Simulation summary

Calculations on a nitrogen-site vacancy complexed with a carbon atom occupying a nitrogen lattice site (VN–CN) in AlN (Cs-symmetric defect, net charge +1) with PBEsol at r2SCAN's lattice yield a ⟨d(C–Al)⟩ over 3 Al neighbors of the defect C of 1.892 Å.

Calculations on C on As's site next to a vacancy of As in zinc-blende AlAs in F-43m (charge 0, Cs symmetry) with RPBE at r2SCAN's lattice (remark: the defect has a further local mode, which wasn't calculated) yield a mean bond length d_C–Al from the defect C to its 3 nearest Al atoms (64-atom host supercell, 1×1×1 k-mesh) of 2.006 Å.